Computed values

We ran DFT-PBE on tetragonal AgAlTe2 (I-42d) ((001) in-plane biaxial strain of +1.5%) and found that its direction-averaged hole mass m_h (harmonic mean) is 0.246 m₀, its strain energy E_s is 1.945 meV/atom and its direction-averaged in-plane stress σ_ip (positive for tension) is 0.655 GPa.
When tetragonal SrPbTi2O6 (P4/mmm) ((001) in-plane biaxial strain of +0.75%) is calculated with DFT-r2SCAN (remark: doubtful), the direction-averaged hole mass m_h (harmonic mean) is 1.628 m₀.
We ran DFT-r2SCAN on a 2D form of ordered GaSe0.75S0.25 (remark: doubtful) and found that its direction-averaged hole mass m_h (harmonic mean) is 2.937 m₀.
We ran DFT-PBE on trigonal Cu2InAlO4 (P-3m1) ((0001) in-plane biaxial strain of +1.6%) (remark: doubtful) and found that its direction-averaged hole mass m_h (harmonic mean) is 3.080 m₀.
When monoclinic InScO3 (C2/m) is calculated with DFT (LDA), the direction-averaged hole mass m_h (harmonic mean) is 2.664 m₀.
When a 2D form of W3MoS7Te is calculated with GFN1-xTB (tight binding), the direction-averaged hole mass m_h (harmonic mean) is 1.461 m₀.
When tetragonal NaInTe2 (I4/mcm) is calculated with GLLB-SC, the direction-averaged hole mass m_h (harmonic mean) is 0.553 m₀.
We ran DFT-PBEsol on orthorhombic Rb2Ni3S4 (Fmmm) (uniaxial strain ε = -2.25% along [010]) (remark: doubtful) and found that its direction-averaged hole mass m_h (harmonic mean) is 1.978 m₀.
We ran DFT-r2SCAN on monoclinic In2GaYN4 (Pm) and found that its direction-averaged hole mass m_h (harmonic mean) is 1.925 m₀.
When monoclinic ordered CGe0.6Si0.4 (Cm) is calculated with DFT-PBE, the direction-averaged hole mass m_h (harmonic mean) is 0.372 m₀.
When a 2D form of CaH4ZnO4 is calculated with rev-vdW-DF2 (remark: doubtful), the direction-averaged hole mass m_h (harmonic mean) is 1.259 m₀.
When RuSbS (P21/c) (+1.5% uniaxial strain along [010]) is calculated with WC, the direction-averaged hole mass m_h (harmonic mean) is 0.602 m₀.
When orthorhombic BaTiO3 (Amm2) is calculated with DFT (LDA) (remark: doubtful), the direction-averaged hole mass m_h (harmonic mean) is 1.166 m₀.
We ran DFT-PBE on AlAs and found that its direction-averaged hole mass m_h (harmonic mean) is 0.226 m₀.
We ran DFT-r2SCAN on monoclinic Y2In3AlN6 (Cm) (keeping the Y2Sc3AlN6 lattice) (remark: doubtful) and found that its direction-averaged hole mass m_h (harmonic mean) is 0.369 m₀.
We ran DFT-PBEsol on RbLuF4 (R-3m) (remark: doubtful) and found that its direction-averaged hole mass m_h (harmonic mean) is 4.211 m₀.
When rhombohedral Ag3BiO3 (R3c) is calculated with PBE+D3, the direction-averaged hole mass m_h (harmonic mean) is 1.238 m₀.
We ran GLLB-SC on CdZnSi2O6 (R3) (+1.5% biaxial strain in the (0001) plane) (remark: doubtful) and found that its direction-averaged hole mass m_h (harmonic mean) is 2.358 m₀.
We ran DFT-PBEsol on HfZr2O6 (Immm) (at 4 GPa) (remark: doubtful) and found that its direction-averaged hole mass m_h (harmonic mean) is 0.697 m₀.
When NaCuS (P4/nmm) (+3% biaxial strain in the (001) plane) is calculated with DFT (LDA), the direction-averaged hole mass m_h (harmonic mean) is 0.293 m₀, the strain energy E_s is 8.478 meV/atom and the direction-averaged in-plane stress σ_ip (positive for tension) is 2.849 GPa.
When WO3 (Cmcm) (+1.2% uniaxial strain along [001]) is calculated with DFT-PBE (remark: doubtful), the direction-averaged hole mass m_h (harmonic mean) is 1.683 m₀.
When a 2D form of InTe (isotropic in-plane strain of +0.5%) is calculated with DFT-PBEsol, the direction-averaged hole mass m_h (harmonic mean) is 3.765 m₀, the strain energy E_s is 0.114 meV/atom and the mean in-plane stress (σ_xx + σ_yy)/2 (negative in compression) is 0.288 N/m.
We ran DFT-PBE on rhombohedral ScBN2 (R3m) (keeping the InBN2 lattice) and found that its direction-averaged hole mass m_h (harmonic mean) is 0.715 m₀.
We ran DFT-PBE on tetragonal LiZnPO4 (I-4) (uniaxial strain ∥ [001]: +2%, transverse dimensions constant) and found that its direction-averaged hole mass m_h (harmonic mean) is 2.857 m₀.